Computed values

r²SCAN+rVV10 with HSE06 band edges gives monolayer SnSe on Ti(10-11) (remark: the sheet didn't stay whole; this method failed a lab check: a barrier's change between two contacts, against spectra) an electron Schottky barrier of 0.561 eV and a hole Schottky barrier of 0.984 eV.

r²SCAN+rVV10 with HSE06 band edges gives AlInN2(110) [Pmc2_1] [wurtzite (10-10)] contacted by Nb4O5(101) [P4_2/nmc] (remark: this method failed a lab check: a barrier's change between two metals on one substrate) an electron Schottky barrier of 0.02 eV and a hole Schottky barrier of 2.50 eV.